Computed values

[RPBE on rescaled r2SCAN geometries] CoSi2 [Fm-3m], free-standing 3.01 nm thick (110) film, 16 atomic layers, 300 K, current along [001] (remark: not checked against measurements): ballistic conductance per width (Fermi level shifted by -0.2 eV) = 20.9 G₀/nm, ballistic conductance per width (Fermi level shifted by -0.1 eV) = 21.6 G₀/nm, ballistic conductance per width (Fermi level shifted by +0.1 eV) = 21.2 G₀/nm, ballistic conductance per width (Fermi level shifted by +0.2 eV) = 20.6 G₀/nm
[PBEsol + non-self-consistent spin-orbit coupling on rescaled r2SCAN geometries] rhodium aluminide [Pm-3m], isolated 0.84 nm thick (110) slab, 4-layer slab at 300 K, current in the [1-10] direction (remark: not checked against measurements): ballistic conductance per width (Fermi level shifted by -0.2 eV) = 4.80 G₀/nm, ballistic conductance per width (Fermi level shifted by -0.1 eV) = 4.54 G₀/nm, ballistic conductance per width (Fermi level shifted by +0.1 eV) = 4.41 G₀/nm, ballistic conductance per width (Fermi level shifted by +0.2 eV) = 5.23 G₀/nm
[PBEsol + non-self-consistent spin-orbit coupling on rescaled r2SCAN geometries] TaN [P-6m2], free-standing 1.01 nm thick (0001) film, 7 atomic layers, both faces Ta-terminated, 300 K, current along [1-100] (remark: not checked against measurements; functionals differ widely on its moments): ballistic conductance per width (Fermi level shifted by -0.2 eV) = 9.97 G₀/nm, ballistic conductance per width (Fermi level shifted by -0.1 eV) = 9.13 G₀/nm, ballistic conductance per width (Fermi level shifted by +0.1 eV) = 6.92 G₀/nm, ballistic conductance per width (Fermi level shifted by +0.2 eV) = 5.68 G₀/nm
[PBEsol on rescaled r2SCAN geometries] ruthenium monoaluminide [Pm-3m], isolated 0.43 nm thick (111) slab, conduction along [10-1] at 300 K, 5 layers of atoms, each face ending in aluminum (remark: not checked against measurements; functionals differ widely on its moments): ballistic conductance per width (Fermi level shifted by -0.2 eV) = 4.69 G₀/nm, ballistic conductance per width (Fermi level shifted by -0.1 eV) = 4.30 G₀/nm, ballistic conductance per width (Fermi level shifted by +0.1 eV) = 5.29 G₀/nm, ballistic conductance per width (Fermi level shifted by +0.2 eV) = 5.69 G₀/nm
[PBEsol on rescaled r2SCAN geometries] molybdenum monophosphide [P-6m2], isolated 1.13 nm thick (11-20) slab, 7-layer slab at 300 K, current in the [1-100] direction (remark: not checked against measurements; functionals differ widely on its moments; very sensitive to the Fermi level): ballistic conductance per width = 3.29 G₀/nm, ballistic conductance per cross-sectional area = 0.227 ×10¹⁵ S/m², ratio to the bulk's ballistic conductance per area = 0.366, ratio to the bulk's conductivity (at the same constant relaxation time) = 0.122
[r²SCAN] nickel monosilicide [Pnma], isolated 3 nm thick (010) slab, 18-layer slab at 300 K, current in the [100] direction (remark: not checked against measurements): ballistic conductance per width = 22.4 G₀/nm, ballistic conductance per cross-sectional area = 0.577 ×10¹⁵ S/m², ratio to the bulk's ballistic conductance per area = 0.892, ratio to the bulk's conductivity (at the same constant relaxation time) = 0.719
[r²SCAN] Mo [Im-3m], free-standing 1.82 nm thick (111) film, 20 atomic layers, 300 K, current along [10-1] (remark: not checked against measurements): ballistic conductance per width (Fermi level shifted by -0.2 eV) = 12.3 G₀/nm, ballistic conductance per width (Fermi level shifted by -0.1 eV) = 8.63 G₀/nm, ballistic conductance per width (Fermi level shifted by +0.1 eV) = 10.4 G₀/nm, ballistic conductance per width (Fermi level shifted by +0.2 eV) = 10.8 G₀/nm
[PBEsol on rescaled r2SCAN geometries] Ir [Fm-3m], free-standing 0.95 nm thick (110) film, 7 atomic layers, 300 K, current along [1-10] (remark: not checked against measurements): ballistic conductance per width = 20.4 G₀/nm, ballistic conductance per cross-sectional area = 1.66 ×10¹⁵ S/m², ratio to the bulk's ballistic conductance per area = 0.814, ratio to the bulk's conductivity (at the same constant relaxation time) = 0.549
[r²SCAN] elemental rhodium [Fm-3m], isolated 1.1 nm thick (111) slab, 5 atomic planes, ordered array of 8 H adatoms per nm² on the upper surface, at 300 K, current flow in the [1-21] direction (remark: not checked against measurements; magnetic here, unlike the bulk, perhaps spuriously; functionals differ widely on its moments): ballistic conductance per width = 23.7 G₀/nm, ballistic conductance per cross-sectional area = 1.67 ×10¹⁵ S/m², ratio to the bulk's ballistic conductance per area = 0.724, ratio to the bulk's conductivity (at the same constant relaxation time) = 0.570, share of the ballistic conductance in the majority spin channel = 50 %, ratio to the clean film's ballistic conductance (along the same crystal direction) = 0.963
[PBEsol on rescaled r2SCAN geometries] TiSi2 [Fddd], free-standing 0.64 nm thick (001) film, with a the shortest axis and c the longest, 3 atomic layers, 300 K, current along [100] (remark: not checked against measurements): ballistic conductance per width (Fermi level shifted by -0.2 eV) = 4.84 G₀/nm, ballistic conductance per width (Fermi level shifted by -0.1 eV) = 5.08 G₀/nm, ballistic conductance per width (Fermi level shifted by +0.1 eV) = 5.53 G₀/nm, ballistic conductance per width (Fermi level shifted by +0.2 eV) = 5.62 G₀/nm
[RPBE on rescaled r2SCAN geometries] elemental tantalum [Im-3m], isolated 0.94 nm thick (110) slab, 4-layer slab at 300 K, current in the [001] direction (remark: not checked against measurements): ballistic conductance per width = 18.1 G₀/nm, ballistic conductance per cross-sectional area = 1.48 ×10¹⁵ S/m², ratio to the bulk's ballistic conductance per area = 0.852, ratio to the bulk's conductivity (at the same constant relaxation time) = 0.789
[r²SCAN] scandium trialuminide [Pm-3m], isolated 0.71 nm thick (111) slab, 3 atomic planes, ordered array of 3.5 F adatoms per nm² on the upper surface, at 300 K, current flow in the [1-21] direction (remark: not checked against measurements): ballistic conductance per width (Fermi level shifted by -0.2 eV) = 3.14 G₀/nm, ballistic conductance per width (Fermi level shifted by -0.1 eV) = 2.45 G₀/nm, ballistic conductance per width (Fermi level shifted by +0.1 eV) = 3.42 G₀/nm, ballistic conductance per width (Fermi level shifted by +0.2 eV) = 3.65 G₀/nm
[RPBE on rescaled r2SCAN geometries] copper [Fm-3m], isolated 0.51 nm thick (110) slab, 4-layer slab at 300 K, current in the [001] direction (remark: not checked against measurements): ballistic conductance per width = 7.28 G₀/nm, ballistic conductance per cross-sectional area = 1.09 ×10¹⁵ S/m², ratio to the bulk's ballistic conductance per area = 1.03, ratio to the bulk's conductivity (at the same constant relaxation time) = 0.910
[PBEsol on rescaled r2SCAN geometries] aluminium [Fm-3m], isolated 2.99 nm thick (100) slab, 15-layer slab at 300 K, current in the [011] direction (remark: not checked against measurements): ballistic conductance per width (Fermi level shifted by -0.2 eV) = 51.4 G₀/nm, ballistic conductance per width (Fermi level shifted by -0.1 eV) = 51.8 G₀/nm, ballistic conductance per width (Fermi level shifted by +0.1 eV) = 53.1 G₀/nm, ballistic conductance per width (Fermi level shifted by +0.2 eV) = 54.2 G₀/nm
[r²SCAN] copper dialuminide [I4/mcm], isolated 0.99 nm thick (110) slab, 9-layer slab, Al-terminated on both sides, outermost Al–Al interlayer spacing 1.35 Å before relaxation, ordered N adlayer on the top surface at 4.9 atoms/nm², transport along [1-1-1] at 300 K (remark: not checked against measurements): ballistic conductance per width (Fermi level shifted by -0.2 eV) = 6.15 G₀/nm, ballistic conductance per width (Fermi level shifted by -0.1 eV) = 6.21 G₀/nm, ballistic conductance per width (Fermi level shifted by +0.1 eV) = 7.23 G₀/nm, ballistic conductance per width (Fermi level shifted by +0.2 eV) = 7.46 G₀/nm
[PBEsol + non-self-consistent spin-orbit coupling on rescaled r2SCAN geometries] tungsten silicide [I4/mmm], isolated 1.82 nm thick (110) slab, 8-layer slab at 300 K, current in the [1-1-1] direction (remark: not checked against measurements): ballistic conductance per width = 7.32 G₀/nm, ballistic conductance per cross-sectional area = 0.312 ×10¹⁵ S/m², ratio to the bulk's ballistic conductance per area = 1.91, ratio to the bulk's conductivity (at the same constant relaxation time) = 0.796
[PBEsol on rescaled r2SCAN geometries] NiAl [Pm-3m], free-standing 1.21 nm thick (110) film, 6 atomic layers, 300 K, current along [1-10] (remark: not checked against measurements): ballistic conductance per width = 13.9 G₀/nm, ballistic conductance per cross-sectional area = 0.890 ×10¹⁵ S/m², ratio to the bulk's ballistic conductance per area = 0.863, ratio to the bulk's conductivity (at the same constant relaxation time) = 0.784
[PBEsol + non-self-consistent spin-orbit coupling on rescaled r2SCAN geometries] IrAl [Pm-3m], isolated 0.64 nm thick (110) slab, 3 atomic planes, ordered array of 7.9 O adatoms per nm² on the upper surface, at 300 K, current flow in the [001] direction (remark: not checked against measurements): ballistic conductance per width (Fermi level shifted by -0.2 eV) = 6.46 G₀/nm, ballistic conductance per width (Fermi level shifted by -0.1 eV) = 6.85 G₀/nm, ballistic conductance per width (Fermi level shifted by +0.1 eV) = 7.35 G₀/nm, ballistic conductance per width (Fermi level shifted by +0.2 eV) = 7.34 G₀/nm
[PBEsol on rescaled r2SCAN geometries] iridium monosilicide [Pnma], isolated 0.42 nm thick (101) slab, 6-atomic-layer slab, both surfaces Ir-terminated, unrelaxed spacing of 0.21 Å to the subsurface Si layer, T = 300 K, transport along [010] (remark: not checked against measurements; partly reconstructed from the ideal cut): ballistic conductance per width = 3.21 G₀/nm, ballistic conductance per cross-sectional area = 0.600 ×10¹⁵ S/m², ratio to the bulk's ballistic conductance per area = 0.865, ratio to the bulk's conductivity (at the same constant relaxation time) = 0.792
[PBEsol on rescaled r2SCAN geometries] tungsten monocarbide [P-6m2], isolated 1.26 nm thick (10-10) slab, C-terminated upper face, dissimilar lower face, 10 atomic layers, I ∥ [1-210] at 300 K (remark: not checked against measurements; functionals differ widely on its moments): ballistic conductance per width (Fermi level shifted by -0.2 eV) = 14.5 G₀/nm, ballistic conductance per width (Fermi level shifted by -0.1 eV) = 13.5 G₀/nm, ballistic conductance per width (Fermi level shifted by +0.1 eV) = 10.7 G₀/nm, ballistic conductance per width (Fermi level shifted by +0.2 eV) = 8.79 G₀/nm
[r²SCAN] cobalt monosilicide [P213], isolated 1.1 nm thick (100) slab, ordered adsorption of 5.2 O atoms per nm² on the upper surface of a film 20 atomic layers thick, both surfaces ending in Co/Si and cut 0.87 Å above the next Co/Si layer, current flow at 300 K along the in-plane <100> direction that conducts better (remark: not checked against measurements; magnetic here, unlike the bulk, perhaps spuriously): ballistic conductance per width (Fermi level shifted by -0.2 eV) = 3.13 G₀/nm, ballistic conductance per width (Fermi level shifted by -0.1 eV) = 3.21 G₀/nm, ballistic conductance per width (Fermi level shifted by +0.1 eV) = 2.83 G₀/nm, ballistic conductance per width (Fermi level shifted by +0.2 eV) = 2.21 G₀/nm
[r²SCAN] Pd2Si [P-62m], free-standing 0.9 nm thick (0001) film, 5 atomic layers, both faces Pd/Si-terminated and cut 1.75 Å above the next Pd/Si layer, 300 K, current along [1-100] (remark: not checked against measurements): ballistic conductance per width = 3.78 G₀/nm, ballistic conductance per cross-sectional area = 0.327 ×10¹⁵ S/m², ratio to the bulk's ballistic conductance per area = 0.932, ratio to the bulk's conductivity (at the same constant relaxation time) = 0.860
[PBEsol + non-self-consistent spin-orbit coupling on rescaled r2SCAN geometries] PtAl [P213], isolated 1.22 nm thick (100) slab, 10-atomic-layer slab, Al/Pt termination on both sides, each cleaved 0.92 Å above the next Al/Pt layer, in-plane current along the less conductive <100> direction at 300 K (remark: not checked against measurements): ballistic conductance per width (Fermi level shifted by -0.2 eV) = 4.24 G₀/nm, ballistic conductance per width (Fermi level shifted by -0.1 eV) = 4.34 G₀/nm, ballistic conductance per width (Fermi level shifted by +0.1 eV) = 5.00 G₀/nm, ballistic conductance per width (Fermi level shifted by +0.2 eV) = 5.02 G₀/nm
[PBEsol on rescaled r2SCAN geometries] moly disilicide [I4/mmm], isolated 1.13 nm thick (110) slab, 5 atomic planes, ordered array of 5.6 H adatoms per nm² on the upper surface, at 300 K, current flow in the [1-10] direction (remark: not checked against measurements): ballistic conductance per width = 4.76 G₀/nm, ballistic conductance per cross-sectional area = 0.326 ×10¹⁵ S/m², ratio to the bulk's ballistic conductance per area = 2.68, ratio to the bulk's conductivity (at the same constant relaxation time) = 2.03, ratio to the clean film's ballistic conductance (along the same crystal direction) = 0.802